Computed values

Formula	Symmetry	System	Method	Remark	Result
NiFe(001) surface	Pmma	17.2 Å film	vdW-DF2	-	net magnetic moment 1.68 μB/atom
HfZrO4	P21/c	(010) surface, 9.7 Å film	PBEsol	-	ionization energy 7.67 eV
boron antimonide (BSb)	-	Ge incorporated on the B sublattice in a sheet, 1 in 16	RPBE	-	electron affinity 4.38 eV
Ba2RuSnO6	P4/mmm	Sb substituting for Sn, 1 in 4	PBEsol	doubtful	net spin moment of the cell 2.785 μB; largest spin moment on one atom 0.383 μB
TaW3S4Se4	P3m1	-	GFN1-xTB (tight binding)	-	density of states within about 0.4 eV of the Fermi level 0.269 states/eV per atom
BaPbZrNbO6	I4/mmm	-	PBE	-	density of states within about 0.4 eV of the Fermi level 0.269 states/eV per atom
YSc3InN5	I4mm	(110) surface, 6.9 Å film	PBEsol	-	surface energy 1.09 J/m2
B2 BeNi(110) surface	-	9.1 Å film	r2SCAN+rVV10	-	surface energy 2.80 J/m2